First-principles data

With r²SCAN+rVV10, we obtain for NiZnGa [Amm2, orthorhombic] a ΔEf of -0.3 eV atom⁻¹.